Computed values

Compound  Case  Functional  Remark  Quadrupole coupling C_Q of ¹⁷O [MHz]
a-InGaZnO₄ (low density, 5.24 g/cc)  O atom (bonded to 1 In, 1 Ga and 2 Zn; to 1 In, 1 Ga and 1 Zn without the defect; 2.87 Å from the defect) at interstitial H (charge -1; as H on metal; nearest metals In at 1.9 Å, In at 2.1 Å, Ga at 3.1 Å, Zn at 3.3 Å and Zn at 3.5 Å)  HSE06 on r²SCAN geometries  such values missed their lab check; a learned potential made the glass; usually not the lowest form at this charge; the sign means little, as η is near 1  2.71